Formula  Symmetry  System  Functional  Remark  Result
orthorhombic Li<sub>2</sub>CdGeS<sub>4</sub>  Pmn2<sub>1</sub>  -  DFT (r2SCAN)  -  magnetic moment per atom 0.00 μB per atom
ZnAs2  P43212  -  DFT (r2SCAN)  -  magnetic moment per atom 0.00 μB per atom
orthorhombic BaSBr  Immm  -  DFT (r2SCAN)  -  magnetic moment per atom 0.00 μB per atom
triclinic Hf<sub>3</sub>SnO<sub>8</sub>  P-1  -  a learned potential, on slabs that it relaxed and DFT didn't  -  Wulff-averaged surface energy from slabs optimized by a machine learning interatomic potential without DFT relaxation 1.57 J/m²; fractional contribution of the dominant facet family to the Wulff surface area, using MLFF-relaxed rather than DFT-relaxed slabs 21 %; flatness of the equilibrium crystal shape from slabs relaxed with a machine-learning potential rather than DFT 1.12; Wulff shape elongation (MLIP-relaxed slabs, no DFT relaxation) 1.011; equilibrium morphology sphericity (slabs optimised by ML potential, not by DFT) 0.91
tetragonal MgHgZn<sub>2</sub>S<sub>4</sub>  I-4  -  DFT (r2SCAN)  -  E<sub>b</sub> (hydrogenic donor) 30.9 meV; orbit radius of a donor electron in the hydrogenic model 23.4 Å; static relative permittivity ε<sub>r</sub> screening a point charge 9.9
monoclinic MoAl<sub>31</sub>Bi<sub>16</sub>P<sub>16</sub>  C2  -  r²SCAN+rVV10  the magnetic order is undecided  largest atom-resolved magnetic moment 1.90 μ_B; magnetisation μ<sub>0M</sub> 0.02 T; energy by which FM order is favored over the best competing order 0.0 meV per magnetic atom
Fe4CoSiB2  I4/mcm  (001) surface  DFT (r2SCAN)  -  r2SCAN-calculated oxygen adsorption energy ΔE_O -0.49 eV
tetragonal Zr<sub>4</sub>FeZn<sub>3</sub>(001) slab  P4/mmm  -  RPBE  -  hydrogen adsorption energy calculated with the RPBE functional -0.59 eV
monoclinic Li<sub>4</sub>Ni<sub>3</sub>Sn(PO<sub>4</sub>)<sub>4</sub>(010) slab  Pm  -  HSE06, as a correction to r²SCAN+U+rVV10  from the mean of two faces 0.5 eV apart; a learned potential puts a cut that couldn't be used 0.31 J/m² lower  HSE06 ionisation potential (IP) 5.78 eV; E<sub>vac</sub> − E<sub>CBM</sub> (HSE06, most stable face) 2.61 eV
NaSr2Ta3O9  P-3m1  (01-12) surface  DFT (r2SCAN)  -  r2SCAN-calculated fluorine adsorption energy ΔE_F -2.89 eV
orthorhombic Zr<sub>2</sub>Se(110) slab  Pnnm  -  r²SCAN+rVV10  -  γ<sub>surf</sub> 1.62 J/m²
orthorhombic Ti<sub>2</sub>TaC<sub>3</sub>  Pnma  -  DFT (PBEsol)  -  G 219 GPa; Young's modulus 526 GPa
moganite-type AlPO<sub>4</sub>  -  Al<sub>i</sub> center  the study of a defect (r²SCAN, against HSE06's band edges)  -  defect formation energy at mid-gap under the most favorable growth conditions 5.90 eV; interstitial formation energy at mid-gap (elemental reference) 2.95 eV
tetragonal FeIr<sub>4</sub>  I4/m  Ga in dilute solid solution  DFT (r2SCAN)  -  dilute heat of solution of Ga -0.55 eV; enthalpy of solution of Ga at saturation 0.42 eV; misfit volume of Ga 1.7 Å^3
half-Heusler TiNiSb  -  -  the RPA on formation and cohesion (on r²SCAN's orbitals)  from hcp Ti  formation energy in the random phase approximation -0.53 eV/atom
monoclinic TaNbO<sub>4</sub>  C2/m  -  hybrid DFT (HSE06)  -  calculated E<sub>g</sub> (direct) 1.23 eV; calculated density 6.94 g/cc; E<sub>compound</sub> − E<sub>competing</sub> phases 60 meV atom⁻¹